Simulation summary

Q: What does HSE06 on r²SCAN+rVV10 geometries give for La,Nb-codoped polar orthorhombic HfO<sub>2</sub> (Pca2₁) with 6.25% La and 6.25% Nb on the cation sites ((001)-oriented film at -2% biaxial strain, single Hf<sub>28</sub>La<sub>2</sub>Nb<sub>2</sub>O<sub>64</sub> special quasirandom structure, lowest unconstrained polarization-switching path found for 32 formula units) (remark: not checked against measurements)?
A: The ferroelectric switching barrier is 33.4 meV per formula unit.

Task: estimate the r²SCAN+rVV10 result for wurtzite GaN doped with 33.3% Gd on the cation sites ((0001)-oriented film at +3% biaxial strain, single Ga<sub>32</sub>Gd<sub>16</sub>N<sub>48</sub> special quasirandom structure, lowest unconstrained polarization-switching path found for 48 formula units) (remark: not checked against measurements).
Answer: ferroelectric switching barrier 48.0 meV per formula unit

Task: estimate the r²SCAN+rVV10 result for polar orthorhombic (Pca21) ZrO2 with Mg on 6.25% of the cation sites and compensating vacancies on 3.12% of the O sites ((001) film at 0% biaxial strain, one quasi-random Zr30Mg2O62 cell, uniform polarization reversal through the tetragonal structure) (remark: not checked against measurements; the polar phase is strongly distorted; probably an upper bound).
Answer: ferroelectric switching barrier 15.1 meV per formula unit

Task: estimate the GGA-PBEsol result for polar Pca2₁ Hf<sub>0.5</sub>Zr<sub>0.5</sub>O<sub>2</sub> containing Sr on 3.12% of cation sites together with compensating O-site vacancies on 1.56% of O sites (Zr<sub>16</sub>Hf<sub>15</sub>SrO<sub>63</sub> SQS (one configuration), (001) film strained biaxially by 0%, collective polarization reversal, anions crossing the cation planes, Pbcm-mediated) (remark: not checked against measurements).
Answer: ferroelectric switching barrier 149.8 meV per formula unit, E<sub>reversed</sub> − E<sub>initial</sub> (dopants fixed in place) 0.6 meV per formula unit and spontaneous polarisation along c, taken as half the switched charge 65.1 μC/cm²